Computed values

Q: What does PET-MAD-S 1.6 (machine-learned potential) give for rhombohedral Mo2W5 (space group R-3m)?
A: The formation energy is 0.0 eV/atom.

Q: What does SCAN give for monoclinic Cs2KInCl4 (space group Cm) (remark: doubtful: it includes the strain energy of another functional's geometry)?
A: The formation energy is -1.9 eV/atom.

Q: What does PET-OMat-S (machine-learned potential) give for tetragonal Mg3SnSe4 (space group I-42m)?
A: The formation energy is -1.0 eV/atom.

Task: estimate the mBEEF result for orthorhombic PbCdSn2Se4 (space group Imma) (remark: doubtful: it includes the strain energy of another functional's geometry).
Answer: formation energy -0.4 eV/atom

Task: estimate the DFT-r2SCAN result for triclinic Sr4Ru2CoNiSi4 (space group P1).
Answer: formation energy -0.6 eV/atom

Q: What does DFT (LDA) give for tetragonal ordered In0.25Ga0.5Al0.25As (space group I-4)?
A: The formation energy is -0.3 eV/atom.

Q: What does DFT-r2SCAN give for monoclinic BiAs3Te6 (space group P21/m)?
A: The formation energy is 0.0 eV/atom.

Task: estimate the DFT (LDA) result for rhombohedral ordered Ga0.25Al0.75P0.75As0.25 (space group R3m).
Answer: formation energy -0.5 eV/atom

Task: estimate the DFT-r2SCAN result for trigonal ZnGe3C2 (space group P3m1).
Answer: formation energy 0.8 eV/atom

Task: estimate the DFT-r2SCAN result for orthorhombic SnPtS4 (space group Imma).
Answer: formation energy -0.5 eV/atom

Q: What does r2SCAN+rVV10 give for rhombohedral Sb3AsP12 (space group R3m)?
A: The formation energy is 0.2 eV/atom.

Q: What does r2SCAN+SOC give for rhombohedral W5Al2CN2 (space group R-3m) (remark: doubtful: it includes the strain energy of another functional's geometry)?
A: The formation energy is 0.0 eV/atom.

Task: estimate the MACE-MPA-0 (machine-learned potential) result for orthorhombic Au2GeO3 (space group Imm2).
Answer: formation energy -0.6 eV/atom

Task: estimate the DFT-r2SCAN result for orthorhombic Mg3Sb2O8 (space group Cmce).
Answer: formation energy -2.2 eV/atom

Q: What does vdW-DF-C09 give for Ni3Ir (space group Immm) (remark: doubtful: it includes the strain energy of another functional's geometry)?
A: The formation energy is 0.1 eV/atom.

Task: estimate the MACE-MPA-0 (machine-learned potential) result for CdTiSi2O7 (space group C2).
Answer: formation energy -2.7 eV/atom